{"compound": "hexagonal GST124", "space_group": "R-3m, rhombohedral", "method": "r2SCAN+D4", "effective mass of electrons [m_e]": 0.15}
{"compound": "monoclinic Tl3BS3", "space_group": "P2_1/m, monoclinic", "method": "r²SCAN", "effective mass of electrons [m_e]": 0.36}